Simulation summary

r2SCAN+rVV10 shifted to the HSE06 gap run on LaPI (C2/m) finished: calculated offset of the absorption onset above the band gap = 0.34 eV, photon energy at which the direct absorption coefficient reaches 10 μm⁻¹ = 2.72 eV, coefficient of direct absorption for 589 nm light = 1.2 per μm, limiting efficiency of a 0.5-micrometre-thick solar cell based on the direct absorption spectrum = 19.7 %
r2SCAN+rVV10 shifted to the HSE06 gap run on RbPaTe2Cl (P2_1/m) finished: refractive index at 589 nm in a direction 3° from the a axis = 2.11, refractive index at 589 nm nearly normal to the ab plane = 2.28, index of refraction along b at a wavelength of 589 nm = 2.49
r²SCAN run on RbKTcF6 (P-31c) finished: net magnetization = 0.3 μ_B/atom
r²SCAN run on LaMgPd (Pmma) finished: spectral position of the reflectivity minimum = 410 nm, reflectance at the dip = 42 %
r²SCAN run on YNi2CuGa4 (R-3m) finished: principal component of the electric field gradient at the copper site = -1.21 ×10²¹ V/m², Cu quadrupolar asymmetry parameter ηQ = 0.00, absolute value of eQV_zz/h at the copper nucleus = 6.42 MHz, highest ν_NQR(Cu) = 3.21 MHz
r²SCAN run on LuNiPb (P-62m) finished: ε′(633 nm) = 0.76, imaginary part of the dielectric function at 633 nm = 21
r2SCAN+rVV10 run on Rb3Pb2CeS6 (C2/m) finished: partial DOS of Pb 6s states at EF per eV and Pb atom = 0.61, partial DOS of Pb 6p states at EF per eV and Pb atom = 0.017, partial DOS of Ce 5d states at EF per eV and Ce atom = 0.20, partial DOS of Ce 4f states at EF per eV and Ce atom = 0.81, partial DOS of S 3p states at EF per eV and S atom = 0.69
r²SCAN run on Y3InGe (Fmm2) finished: partial DOS of Y 4d states at EF per eV and Y atom = 0.83, partial DOS of In 5s states at EF per eV and In atom = 0.017, partial DOS of In 5p states at EF per eV and In atom = 0.19, partial DOS of Ge 4s states at EF per eV and Ge atom = 0.009, partial DOS of Ge 4p states at EF per eV and Ge atom = 0.095